Computed values

Within HSE06+BSE, AgBaAsS₄ (I4̄) is found to have a binding energy of the lowest direct exciton of 0.766 eV and an energy of the lowest bright exciton of 2.348 eV.
Within DFT (PBEsol), Cu₂PdSi (I4/mmm) is found to have a volume of 12.4 Å³/atom.
Within PET-OMat-S+D3(BJ) (machine-learned potential), Ag₂SiSe₃ (Cc) is found to have a volume of 22.7 Å³/atom.
AlPtW₂Mo₃Ti (Pm) was studied in DFT (PBEsol), where its formation energy equals -0.20 eV/atom.